BeSe [P-3m1] by DFT-LDA → energy relative to the zinc blende structure 109.7 meV/atom
hexagonal AlP [P6̄m2] by PET-OMat-S (machine-learned potential) → energy relative to the zinc blende structure 499.8 meV/atom